[r²SCAN] O3SiSr in R-3m: net moment = 0.00 μB/atom
[HSE06] BaS3Te in Pnma: calculated band gap = 2.77 eV